1. SrB2O3F2 in P63cm: r²SCAN net magnetic moment 0.00 μB/atom